Simulation summary

| Formula | Symmetry | Theory | Compression modulus [GPa] |
|---|---|---|---|
| TiMo3 | Immm | r²SCAN | 226 |